## CsAgMoCl6 in P312
r2SCAN+U+rVV10 results
electron band mass: 1.60 m0

## La<sub>4</sub>GeAs<sub>2</sub>Te in No. 10
r2SCAN+rVV10 results
imaginary part of the dielectric constant due to interband transitions at 3 eV: 8.1
imaginary part of the dielectric constant due to interband transitions at 5 eV: 8.5

## V<sub>3</sub>W<sub>2</sub>Si<sub>3</sub> (vanadium tungsten silicide) in No. 72
r2SCAN results
electric field gradient (EFG) V<sub>zz</sub> at tungsten nuclei: -6.78 ×10²¹ V/m²
asymmetry parameter of the electric field gradient at W: 0.00

## MnRhGe (manganese rhodium germanide) in No. 194
r2SCAN results
width of the photon-energy range with hyperbolic dispersion: 0.00 eV
⟨ε<sub>2</sub>^inter⟩ (800–2500 nm): 14